PBE0-D3(BJ) gives the gas-phase reaction HfF2 → HfF + F a R(Hf-F_LG) in the reactant, LG = leaving group of 1.872 Å, a total bond order to the leaving ligand (Wiberg-Mayer analysis) of 0.92, a relaxed force constant (1/compliance constant) of the scissile bond of 425 N/m, a Q_Bader(L), L = leaving ligand, reactant geometry of -0.73 e and a non-ZPE-corrected dissociation energy to fragments in their unrelaxed geometries of 654 kJ/mol.
PBE0-D3(BJ) predicts that the gas-phase reaction HfF(NMe2)3 → Hf(NMe2)3 + F has a R(Hf-F_LG) in the reactant, LG = leaving group of 1.934 Å, a total bond order to the leaving ligand (Wiberg-Mayer analysis) of 0.74, a relaxed force constant (1/compliance constant) of the scissile bond of 345 N/m, a Q_Bader(L), L = leaving ligand, reactant geometry of -0.76 e and a non-ZPE-corrected dissociation energy to fragments in their unrelaxed geometries of 682 kJ/mol.